Simulation summary

Within r2SCAN, Nb4Rh4Sn3Sb (P-43m) ((111)-plane biaxial strain: +0.5%) is found to have a near-Fermi-level density of states (DOS, window half-width ≈ 0.4 eV) of 0.887 states/eV per atom, a strain-induced change in total energy of 0.801 meV per atom and a direction-averaged in-plane stress σ_ip (positive for tension) of 1.285 GPa.

Mo2RuIr5Al4 (I4/mmm) (-1.6% strain applied along the [100] axis) was studied in LDA, where its near-Fermi-level density of states (DOS, window half-width ≈ 0.4 eV) equals 0.332 states/eV per atom.

Within r2SCAN+SOC, IrPtRh2 (P2/m) is found to have a near-Fermi-level density of states (DOS, window half-width ≈ 0.4 eV) of 1.318 states/eV per atom and an excess enthalpy over a mechanical mixture of R-3m IrRh and R-3m PtRh of 30.07 meV per atom.

Within r2SCAN+SOC, Hf2Zr8CuAu (I4/mmm) is found to have a near-Fermi-level density of states (DOS, window half-width ≈ 0.4 eV) of 1.063 states/eV per atom and an excess enthalpy over a mechanical mixture of P4/mmm HfZr4Cu and P4/mmm HfZr4Au of 2.542 meV per atom.

Within LDA (VWN), SrMgAuSiGe (C222_1) is found to have a near-Fermi-level density of states (DOS, window half-width ≈ 0.4 eV) of 0.244 states/eV per atom.

Within HSE03, CrRh2Sn (I4/mmm) (-1% uniaxial strain along [110]) is found to have a near-Fermi-level density of states (DOS, window half-width ≈ 0.4 eV) of 0.353 states/eV per atom, a highest spin magnetic moment among all atomic sites of 3.491 Bohr magnetons, a strain-induced change in total energy of 1.157 meV per atom and a uniaxial stress σ (positive in tension) of -2.592 GPa.

Within PBEsol, Ti2NbC2Si (P-6m2) is found to have a near-Fermi-level density of states (DOS, window half-width ≈ 0.4 eV) of 0.376 states/eV per atom, a VRH shear modulus G of 117.7 GPa, an isotropic Young's modulus in the Voigt–Reuss–Hill (VRH) scheme of 298.0 GPa, an elastic stiffness constant C11 of 327.6 GPa, an elastic stiffness constant C12 of 132.3 GPa and an elastic stiffness constant C13 of 162.4 GPa.

ZnZrRh (P4/nmm) was studied in PBEsol, where its near-Fermi-level density of states (DOS, window half-width ≈ 0.4 eV) equals 0.597 states/eV per atom and its maximum zone-centre vibrational frequency of the computational cell equals 242.0 1/cm.

MnIr3 (P4/mmm) ((110)-plane biaxial strain: +0.75%) was studied in PBEsol (remark: not the ground state), where its near-Fermi-level density of states (DOS, window half-width ≈ 0.4 eV) equals 1.009 states/eV per atom, its maximum zone-centre vibrational frequency of the computational cell equals 252.2 1/cm, its highest spin magnetic moment among all atomic sites equals 2.402 Bohr magnetons, its strain-induced change in total energy equals 3.316 meV per atom and its direction-averaged in-plane stress σ_ip (positive for tension) equals 5.098 GPa.

HfTiZr2N (Pmmm) was studied in r2SCAN+SOC, where its near-Fermi-level density of states (DOS, window half-width ≈ 0.4 eV) equals 0.862 states/eV per atom and its excess enthalpy over a mechanical mixture of P4/mmm Hf2Zr2N and P4/mmm Ti2Zr2N equals -2.495 meV per atom.

Fe4AlGaB4 (C2/m) was studied in r2SCAN, where its near-Fermi-level density of states (DOS, window half-width ≈ 0.4 eV) equals 0.219 states/eV per atom, its spin polarization ratio near the Fermi energy equals 12.23 %, its maximum zone-centre vibrational frequency of the computational cell equals 915.0 1/cm, its highest spin magnetic moment among all atomic sites equals 1.600 Bohr magnetons and its excess enthalpy over a mechanical mixture of Cmmm Fe2AlB2 and Cmmm Fe2GaB2 equals -1.731 meV per atom.

Within r2SCAN, In6P3Sb2As (C2/m) is found to have a near-Fermi-level density of states (DOS, window half-width ≈ 0.4 eV) of 0.417 states/eV per atom, a maximum zone-centre vibrational frequency of the computational cell of 243.7 1/cm and an excess enthalpy over a mechanical mixture of C2/m In2PSb and C2/m In2PAs of 6.844 meV per atom.

BaAgS2 (P4/mmm) was studied in HSE06, where its near-Fermi-level density of states (DOS, window half-width ≈ 0.4 eV) equals 0.222 states/eV per atom and its maximum zone-centre vibrational frequency of the computational cell equals 293.8 1/cm.

Within OFR2, WNbS2Se2 (Cm) is found to have a near-Fermi-level density of states (DOS, window half-width ≈ 0.4 eV) of 0.399 states/eV per atom.

Within GAM, CaAgAuIn (F-43m) is found to have a near-Fermi-level density of states (DOS, window half-width ≈ 0.4 eV) of 0.417 states/eV per atom and an excess enthalpy over a mechanical mixture of Fm-3m CaAg2In and Fm-3m CaAu2In of -3.429 meV per atom.

MoPdSe4 (P2_1/c) was studied in BEEF-vdW, where its near-Fermi-level density of states (DOS, window half-width ≈ 0.4 eV) equals 0.641 states/eV per atom.

Sc3Co6ZnIn2 (C2/m) was studied in PBEsol, where its near-Fermi-level density of states (DOS, window half-width ≈ 0.4 eV) equals 0.861 states/eV per atom, its VRH shear modulus G equals 64.32 GPa, its isotropic Young's modulus in the Voigt–Reuss–Hill (VRH) scheme equals 168.5 GPa, its ν_H equals 0.310, its polycrystalline longitudinal elastic wave velocity v_l equals 5.451 km/s and its transverse wave speed c_T in a polycrystalline solid equals 2.859 km/s.

Ir6Zn3ZrAl2 (Immm) ((100)-plane biaxial strain: +0.75%) was studied in optB88-vdW, where its near-Fermi-level density of states (DOS, window half-width ≈ 0.4 eV) equals 0.243 states/eV per atom.

InGa2N2Sb (Cm) was studied in AM05 (remark: doubtful), where its near-Fermi-level density of states (DOS, window half-width ≈ 0.4 eV) equals 0.173 states/eV per atom.

Within PBEsol, Mg4RhNi (I422) is found to have a near-Fermi-level density of states (DOS, window half-width ≈ 0.4 eV) of 0.474 states/eV per atom, a VRH shear modulus G of 32.11 GPa, an isotropic Young's modulus in the Voigt–Reuss–Hill (VRH) scheme of 83.21 GPa, an elastic stiffness constant C11 of 98.30 GPa, an elastic stiffness constant C12 of 67.84 GPa and an elastic stiffness constant C13 of 39.21 GPa.

Within vdW-DF3-opt2, Pt4CuAgGa2 (Cmmm) is found to have a near-Fermi-level density of states (DOS, window half-width ≈ 0.4 eV) of 0.258 states/eV per atom.

Nb3Ag2 (Fmmm) was studied in AM05, where its near-Fermi-level density of states (DOS, window half-width ≈ 0.4 eV) equals 0.653 states/eV per atom.

Within PBEsol, Ga3NPSb (P1) is found to have a near-Fermi-level density of states (DOS, window half-width ≈ 0.4 eV) of 0.133 states/eV per atom.

Hf2TiN2 (C2/m) was studied in HSE06, where its near-Fermi-level density of states (DOS, window half-width ≈ 0.4 eV) equals 0.324 states/eV per atom.